Formula, Symmetry, System, Theory, Remark, Surface energy [J/m2]
MnN, I4/m, "(100) surface, 11.1 Å film", r2SCAN meta-GGA, doubtful, 0.22
rhombohedral VSnO2(11-20), R-3m, 9.1 Å film, CHGNet 0.3.0 (machine-learned potential), -, 0.55
Ir3RhAl4, I4/mmm, "(100) surface, 10.6 Å film", PET-OMAD-S (machine-learned potential), -, 2.03
trigonal LaCu2P2(10-11), P-3m1, 12.1 Å film, HSE06 hybrid DFT, doubtful: it includes the strain energy of another functional's geometry, 0.55